Calculated properties

| compound | system | functional | remark | result |
|---|---|---|---|---|
| amorphous Si3N4 with 4.3 NH2 and 4.3 NH per nm² | reaction N-H* + HfCl4 → N-HfCl3* + HCl at a full inhibitor layer of benzotriazole (bound by benzotriazole + NH2* → C6H4N3* + NH3; 3.4 per nm²), 1.16 nm² cell, gas at 10 Pa | transition-state theory on rev-vdW-DF2//r²SCAN+rVV10 | not checked against measurements; from a constrained structure, not a true saddle; its edge-sharing tetrahedra may be unusually reactive; one patch of a glass that a learned potential made; the slab has a lower form; with estimated vibrations | log10 of the net rate per site in s⁻¹, ignoring competing reactions (150 °C) -19.3; log10 of the net rate per site in s⁻¹, ignoring competing reactions (250 °C) -16.0; log10 of the net rate per site in s⁻¹, ignoring competing reactions (350 °C) -13.7 |
| amorphous HfO2 with 6.7×10¹⁴ OH/cm² | reaction O-H* + HfCp(NMe2)3 → O-Hf(C5H5)(NMe2)2* + HNMe2 (HfCp(NMe2)3 = (cyclopentadienyl)tris(dimethylamido)hafnium) at a full inhibitor layer of butanethiol (bound by BuSH + OH* → C4H9S* + H2O; 3.3 per nm²), less one molecule per cell,, surface cell area 1.19 nm², p = 10 Pa | transition-state theory on optB88-vdW//r²SCAN+rVV10 | not checked against measurements; an unconfirmed saddle; one patch of a glass that a learned potential made; the separated products may be too high; with estimated vibrations | log10 of the net rate per site in s⁻¹, ignoring competing reactions (150 °C) 4.1; log10 of the net rate per site in s⁻¹, ignoring competing reactions (250 °C) 3.5; log10 of the net rate per site in s⁻¹, ignoring competing reactions (350 °C) 1.9 |
| clean Ru(0001) | reaction HfCp(NMe2)3 → C11H22HfN3* + H* (by C-H scission; HfCp(NMe2)3 = (cyclopentadienyl)tris(dimethylamido)hafnium) at a full inhibitor layer of hexanethiol (bound by HexSH → C6H13S* + ½ H2; 5.7 per nm²), surface cell area 1.57 nm², p = 10 Pa | transition-state theory on r²SCAN+rVV10 | not checked against measurements; from a constrained structure, not a true saddle; the final products' energy is unknown; the inhibitors move aside, over an unknown barrier; with estimated vibrations | log10 of the net rate per site in s⁻¹, ignoring competing reactions (150 °C) -86.8; log10 of the net rate per site in s⁻¹, ignoring competing reactions (250 °C) -71.6; log10 of the net rate per site in s⁻¹, ignoring competing reactions (350 °C) -61.2 |
| amorphous SiO2 with 4.1 OH per nm² | reaction [C4H10O2Si]H* + Ru(EtCp)2 → [C4H10O2Si]Ru(EtCp)* + EtCpH (Ru(EtCp)2 = bis(ethylcyclopentadienyl)ruthenium) at a full inhibitor layer of butyltrihydroxysilane (bound by Si(nBu)(OH)3 + H* → SiC4H11O2* + H2O; 2.8 per nm²), less one molecule per cell,, 1.45 nm² cell, gas at 10 Pa | transition-state theory on rev-vdW-DF2//r²SCAN+rVV10 | not checked against measurements; an unconfirmed saddle; one patch of a glass that a learned potential made; the product can fall back, so it assumes a further step that takes 1 s; the separated products may be too high; the slab has a lower form; with estimated vibrations | log10 of the net rate per site in s⁻¹, ignoring competing reactions (150 °C) -19.1; log10 of the net rate per site in s⁻¹, ignoring competing reactions (250 °C) -16.1; log10 of the net rate per site in s⁻¹, ignoring competing reactions (350 °C) -13.5 |
| clean Cu(111) | reaction thiophene → C4H3S* + H* (by C-H scission), surface cell area 0.88 nm², p = 10 Pa | transition-state theory on optB88-vdW//r²SCAN+rVV10 | r2SCAN+rVV10 missed its lab check on sticking probabilities; assumes that the H is carried off | log10 of the net rate per site in s⁻¹, ignoring competing reactions (150 °C) -8.1; log10 of the net rate per site in s⁻¹, ignoring competing reactions (250 °C) -6.4; log10 of the net rate per site in s⁻¹, ignoring competing reactions (350 °C) -5.2; log10 of the net rate per site in s⁻¹, ignoring competing reactions (450 °C) -4.3 |
| clean Mo(110) | reaction AlMe3 → C3H8Al* + H* (by C-H scission; AlMe3 = trimethylaluminium), surface cell area 1.12 nm², p = 10 Pa | transition-state theory on rev-vdW-DF2//r²SCAN+rVV10 | this method missed its lab check on sticking probabilities; a lower path may exist; a lower, reacted state exists; with estimated vibrations | log10 of the net rate per site in s⁻¹, ignoring competing reactions (150 °C) 4.5; log10 of the net rate per site in s⁻¹, ignoring competing reactions (250 °C) 4.4; log10 of the net rate per site in s⁻¹, ignoring competing reactions (350 °C) 4.4; log10 of the net rate per site in s⁻¹, ignoring competing reactions (450 °C) 4.4 |
| bare W(110) | reaction HfCp2Cl2 → C10H9Cl2Hf* + H* (by C-H scission; HfCp2Cl2 = dichlorobis(cyclopentadienyl)hafnium) at a full inhibitor layer of bis(dimethylamino)dimethylsilane (bound by SiMe2(NMe2)2 → SiC4H12N* + C2H6N*; 1.3 per nm²), 1.48 nm² cell, gas at 10 Pa | transition-state theory on optB88-vdW//r²SCAN+rVV10 | not checked against measurements; assumes that the H is carried off; the inhibitors move aside, over an unknown barrier; with estimated vibrations | log10 of the net rate per site in s⁻¹, ignoring competing reactions (150 °C) -12.3; log10 of the net rate per site in s⁻¹, ignoring competing reactions (250 °C) -10.3; log10 of the net rate per site in s⁻¹, ignoring competing reactions (350 °C) -8.9 |
| 2×1-reconstructed Si(100) with both atoms of each dimer terminated by one Cl apiece | reaction Cl* + SiH3Cl → H* + SiH2Cl2, surface cell area 1.18 nm², p = 10 Pa | transition-state theory on ωB97M-V//r²SCAN+rVV10 | r2SCAN+rVV10 missed its lab check on sticking probabilities | log10 of the net rate per site in s⁻¹, ignoring competing reactions (150 °C) -15.7; log10 of the net rate per site in s⁻¹, ignoring competing reactions (250 °C) -12.6; log10 of the net rate per site in s⁻¹, ignoring competing reactions (350 °C) -10.5; log10 of the net rate per site in s⁻¹, ignoring competing reactions (450 °C) -8.9 |